{"compound": "bare Ru(0001) surface", "system": "band of the rock of CH3 bonded to C (mixed with the antisymmetric N-C stretch of CH bonded to two C and N; the highest in wavenumber of 5 such; 2 modes per cell) at the reacting site after the step SiH3(NiPr2) → SiH3* + NiPr2*, cell area 1.0 nm²", "method": "DFT-PBEsol", "remark": "not checked against measurements; the product may have lower forms", "surface-normal component of the infrared intensity per cell [km/mol]": 2.7}